a-CaMgSi2O6, reaction Mg-O + NH3 → Mg-NH2 + H-O of one molecule with one Mg-O bond, at one 1.99 Å bond picked as typical, with the attacked Mg bonded to 5 O, and the leaving O to 1 Si, 1 Mg and 1 Ca at angles of 101° and 114° to the bond | r2SCAN+rVV10 (remark: barely checked against measurements; a learned potential made the glass; other bonds change too; probably about 0.2 eV too low, to judge by coupled cluster on molecules; the search is unsure in glasses with a metal; the product is barely a minimum) | energy of the activated complex relative to the free gas and the bare glass: 1.84 eV